SevenNet-l3i5 (machine-learned potential) predicts that tetragonal Cs2PbSnBr6 [P4/mmm, No. 123] has a formation energy of -1.4 eV per atom.